Calculations on rhombohedral AgLuSSe (R-3m, No. 166) with HISS yield a theoretical bandgap of 2.70 eV.

Calculations on tetragonal IrSrGe3 (I4mm, No. 107) with PBEsol yield an ab-plane electron-phonon resistivity at 300 K of 29.34 uOhm cm, a phonon-limited resistivity along the c axis at 300 K of 19.75 uOhm cm, an e-ph coupling constant of 0.366 and an electron mean free path (EMFP) at 300 K of 8.783 nm.